DFT results

1. low-density amorphous InGaZnO4 (5.24 g/cm³), O atom (bonded to 2 In and 2 Zn at 1.97 to 2.29 Å), pristine, quenched model 5: LAK on r2SCAN geometries (remark: such values missed their lab check; a learned potential made the glass) electric quadrupole coupling constant C_Q of the O-17 nucleus -1.77 MHz
2. amorphous oxide with a metal composition of In:Ga:Zn = 4:2:3, O atom (bonded to 3 In and 1 Ga; 3.02 Å from the defect) at interstitial H (charge -1; as a hydroxyl; nearest metals Zn at 2.5 Å, In at 2.5 Å, In at 2.5 Å, In at 2.7 Å and Zn at 2.9 Å): HSE06 on r2SCAN geometries (remark: such values missed their lab check; a learned potential made the glass; it may ionize in a larger cell; metals trap two of the electrons, and in HSE06 such forms are almost never as stable as charge +1) electric quadrupole coupling constant C_Q of the O-17 nucleus 2.30 MHz